Formula & System & Method & Remark & NQCC C_Q for Ga-71 [MHz] \\
\hline
amorphous phase of InGaZnO4 (270 K/ps quench) & Ga atom (bonded to 5 O at 1.86 to 2.05 Å), melt-quench model no. 4, without defects & LAK on r2SCAN geometries & such values missed their lab check; a learned potential made the glass & 7.6 \\